DFT results

Crystal  Symmetry  Case  Theory  Remark  Shortest wavelength with anomalous dispersion in a waveguide [nm]
SrCaTi2O6  Cmcm  -  MPB, on r2SCAN with the gap of HSE06  -  689
LaAuO3 (lanthanum gold oxide)  C2/m, No. 12  -  MPB, on r2SCAN with the gap of HSE06  -  642
Ge7Si25  P1, No. 1  -  MPB, on r2SCAN with the gap of HSE06  the shortest wavelength that was tried  1276
Li2CaGeO4 (lithium calcium germanate)  I-42m, No. 121  -  MPB, on r2SCAN with the gap of HSE06  -  631
LaZrTa3O11 (lanthanum zirconium tantalum oxide)  C2, No. 5  -  MPB, on r2SCAN with the gap of HSE06  -  603
K2Mg2Si2O7  P-31m, No. 162  gap: G0W0  MPB, on r2SCAN with the gap of G0W0 from r2SCAN  -  553
BaAg2GeS4  I-42m  -  MPB, on r2SCAN+rVV10 with the gap of HSE06  the shortest wavelength that was tried  839
Sr3LaTa3O12  R3m  -  MPB, on r2SCAN with the gap of HSE06  -  592
Li5NbO5 (lithium niobium oxide)  C2/m, No. 12  -  MPB, on r2SCAN with the gap of HSE06  -  702
CuAsSe2  Pnma  -  MPB, on r2SCAN with the gap of HSE06  -  1265